DFT results

Crystal  Space group  System  Method  Remark  Result
Ni8AgCu3Sn4  P4/mmm  -  SOGGA  -  average DOS within approximately ±0.4 eV of the Fermi level 0.571 states/eV per atom
Ca6InO8  Fm-3m  neutral H interstitial (H_i), cell size N_atoms = 30  r2SCAN  -  average DOS within approximately ±0.4 eV of the Fermi level 0.461 states/eV per atom
FePd2Ni7  P2/m  In on the Pd site (In_Pd), sublattice concentration 1/6  HSE06  -  average DOS within approximately ±0.4 eV of the Fermi level 0.303 states/eV per atom; spin polarization near the Fermi level -29.22 %; largest local spin magnetic moment μ_spin 3.447 Bohr magnetons
Co2Al5  P63/mmc  Fe on the Co site (Fe_Co) (6-fold site), sublattice concentration 1/8  HSE06  -  average DOS within approximately ±0.4 eV of the Fermi level 0.248 states/eV per atom
LuMnRuSi2  I-4m2  -  HSE06  -  average DOS within approximately ±0.4 eV of the Fermi level 0.283 states/eV per atom; spin polarization near the Fermi level 4.33 %; largest local spin magnetic moment μ_spin 3.598 Bohr magnetons
Sc2CuSi3  Fmmm  -  r²SCAN+SOC  -  average DOS within approximately ±0.4 eV of the Fermi level 0.328 states/eV per atom
Y2SbTe  P4/mmm  As on the Sb site (As_Sb), sublattice concentration 1/8  HSE06  doubtful  average DOS within approximately ±0.4 eV of the Fermi level 0.301 states/eV per atom
La8Bi3Te4Se  R-3m  neutral Se-on-Te antisite (site 1 of 2), 32-atom cell  PBEsol  -  average DOS within approximately ±0.4 eV of the Fermi level 0.573 states/eV per atom
Au2In  Cmc21  Ge on the In site (Ge_In), sublattice concentration 1/12  LDA  -  average DOS within approximately ±0.4 eV of the Fermi level 0.266 states/eV per atom
TaSn2  I4/mcm  -  HSE06  -  average DOS within approximately ±0.4 eV of the Fermi level 0.462 states/eV per atom
Y4PSe2S  P2/m  -  HSE06  -  average DOS within approximately ±0.4 eV of the Fermi level 0.311 states/eV per atom
BaPt2As2  I4/mmm  neutral Pt-on-As antisite defect (Pt_As) (6-fold site), cell size N_atoms = 30  r2SCAN  -  average DOS within approximately ±0.4 eV of the Fermi level 0.364 states/eV per atom
PdPtSi  P4/nmm  -  LDA  -  average DOS within approximately ±0.4 eV of the Fermi level 0.223 states/eV per atom
TiMoSn  I4/mmm  neutral missing Sn atom (V_Sn), cell size N_atoms = 30  HSE06  -  average DOS within approximately ±0.4 eV of the Fermi level 0.563 states/eV per atom
Ti4AgIn3  I4/mmm  -  HSE06  -  average DOS within approximately ±0.4 eV of the Fermi level 0.698 states/eV per atom
Pt5AgZn6  Cmmm  neutral missing Pt atom (V_Pt) (site 2 of 3), cell size N_atoms = 36  BEEF-vdW  -  average DOS within approximately ±0.4 eV of the Fermi level 0.243 states/eV per atom
SnPtS3Te  P3m1  neutral missing Sn atom (V_Sn), cell size N_atoms = 24  v2-sregTM  -  average DOS within approximately ±0.4 eV of the Fermi level 0.187 states/eV per atom
RuCuZn2  P4/mmm  neutral missing Zn atom (V_Zn), cell size N_atoms = 32  PBEsol  -  average DOS within approximately ±0.4 eV of the Fermi level 0.470 states/eV per atom
Zr3B4  Immm  neutral H interstitial, 35-atom cell  rev-vdW-DF2  -  average DOS within approximately ±0.4 eV of the Fermi level 0.391 states/eV per atom
BaSrFeO4  Cmcm  neutral H interstitial (H_i), cell size N_atoms = 28  HSE06  doubtful: the cells may differ in a second way, such as a distortion that only some of them made, so their differences needn't come from the stated change  average DOS within approximately ±0.4 eV of the Fermi level 0.003 states/eV per atom
Pt4NiCu11  Fmmm  -  AM05  -  average DOS within approximately ±0.4 eV of the Fermi level 0.660 states/eV per atom
MnFe2Co9  P4/mmm  Ni on the Fe site (Ni_Fe), 25% Ni-doped  rVV10  -  average DOS within approximately ±0.4 eV of the Fermi level 1.259 states/eV per atom; spin polarization near the Fermi level -36.27 %; total magnetic moment per cell 40.43 Bohr magnetons; largest local spin magnetic moment μ_spin 2.612 Bohr magnetons
Y3Te2S2  P-1  neutral Y vacancy (next to 3 S and 3 Te), 35-atom cell  HSE06  -  average DOS within approximately ±0.4 eV of the Fermi level 0.149 states/eV per atom
InGa5N5Sb  P3m1  C on the N site (C_N) (site 3 of 5), sublattice concentration 1/15  SOGGA  -  average DOS within approximately ±0.4 eV of the Fermi level 0.171 states/eV per atom